Calculations on the (101) face of Co2Pt3Cu [P4/mmm, no. 123] (slab thickness = 5.2 Å) with HSE12 (remark: doubtful: it includes the strain energy of another functional's geometry) yield a surface energy of 1.92 J m⁻².

Calculations on the (100) surface of Pt2Au2Cu3 [P-1] (8.1 Å film) with r2SCAN+SOC (remark: doubtful: it includes the strain energy of another functional's geometry) yield a surface energy of 1.62 J m⁻².

Calculations on the (001) face of LaRhGe2 [Cmcm, no. 63] (slab thickness = 8.7 Å) with HISS (remark: doubtful: it includes the strain energy of another functional's geometry) yield a surface energy of 1.22 J m⁻².

With SevenNet-0 (machine-learned potential), we obtain for the (110) face of Ca2Ti2SnO8 [C2/m, no. 12] (slab thickness = 10.5 Å) a surface energy of 0.74 J m⁻².

Calculations on the (110) face of FeZn2 [I4/mmm, no. 139] (slab thickness = 7.3 Å) with GGA-PBEsol yield a surface energy of 1.64 J m⁻².

With r2SCAN meta-GGA, we obtain for the (11-20) face of TlAsTe2 [R3m, no. 160] (slab thickness = 10.4 Å) a surface energy of 0.19 J m⁻².

Calculations on the (100) face of MgGaAs [C2, no. 5] (slab thickness = 7.4 Å) with MACE-MPA-0 (machine-learned potential) (remark: doubtful) yield a surface energy of 0.41 J m⁻².

With MACE-MPA-0 (machine-learned potential), we obtain for the (10-10) face of La3CoGa3Ge2 [P-62m, no. 189] (slab thickness = 18.6 Å) a surface energy of 0.76 J m⁻².